HSE06 gives C2SiTi in P63mc, No. 186 a theoretical smallest direct gap of 2.058 eV. In the lab, unstrained In4Se3 (Pnnm) shows a band gap of 0.65 eV. PBEsol gives In4Se3 in Pnnm, No. 58 (ε_biax = +3.6% in the (001) plane) (remark: doubtful: the gap is so narrow that the bands may be crossed or inverted) a theoretical smallest direct gap of 0.118 eV. AM05 gives AuLaO2 in R-3m, No. 166 (at 10 gigapascals) a theoretical smallest direct gap of 2.552 eV. HSEsol predicts that Mo3Se2Te6W in P3m1, No. 156 has a theoretical smallest direct gap of 1.056 eV.